DFT results

The (100) surface of Co2NiB (I-4) (8.4 Å film) was studied in r²SCAN, where its total magnetic moment per atom equals 0.91 μ_B/atom.
Within OFR2, MnCo2Zn (Fm-3m) is found to have a total magnetic moment per atom of 0.84 μ_B/atom.
Within HSE06+D3(BJ), a freestanding sheet of rhombohedral Na2UI6 (No. 148) (layer count 1) is found to have a total magnetic moment per atom of 0.22 μ_B/atom.
Within r²SCAN+SOC, the (100) tetragonal CoSn4 surface (No. 125) (t_film = 6.2 Å) is found to have a total magnetic moment per atom of 0.18 μ_B/atom.
Within PBEsol+D3(BJ)+U, orthorhombic EuZn2SiGe (No. 63) is found to have a total magnetic moment per atom of 1.41 μ_B/atom.
the (110) tetragonal Pt4NiAg surface (No. 123) (t_film = 5.8 Å) was studied in HSE03, where its total magnetic moment per atom equals 0.41 μ_B/atom.
Within r²SCAN, hexagonal Sc3Zr3MnBi2 (No. 189) is found to have a total magnetic moment per atom of 0.22 μ_B/atom.
the (010) honeycomb layered Na3SbCo2O6 surface (t_film = 9.1 Å) was studied in PBEsol, where its total magnetic moment per atom equals 0.50 μ_B/atom.
A slab cut parallel to the (001) plane of Ti2Co7 (ca. 12 Å thick, outermost cobalt exchanged for nickel) was studied in r²SCAN (remark: doubtful), where its total magnetic moment per atom equals 0.80 μ_B/atom.
monoclinic BaCuCrTe3 (No. 11) was studied in r²SCAN, where its total magnetic moment per atom equals 0.50 μ_B/atom.
Within SOGGA, the (110) surface of MnRuNiAl (F-43m) (6.2 Å film) is found to have a total magnetic moment per atom of 0.93 μ_B/atom.
Within r²SCAN+rVV10, the (001) monoclinic Na2Li2IrO4 surface (No. 12) (t_film = 18.0 Å) is found to have a total magnetic moment per atom of 0.11 μ_B/atom.
the (101) tetragonal CeCuOTe surface (No. 129) (t_film = 11.1 Å) was studied in PBEsol, where its total magnetic moment per atom equals 0.25 μ_B/atom.
Within SOGGA, the (100) surface of VRh2Ga (I4/mmm) (5.9 Å film) is found to have a total magnetic moment per atom of 0.33 μ_B/atom.
Within PBEsol, the (100) surface of CaFePN (P4/nmm) (7.3 Å film) is found to have a total magnetic moment per atom of 0.11 μ_B/atom.
Within r²SCAN, the (11-20) surface of IrCo4Ni2 (R3m) (3.8 Å film) is found to have a total magnetic moment per atom of 1.41 μ_B/atom.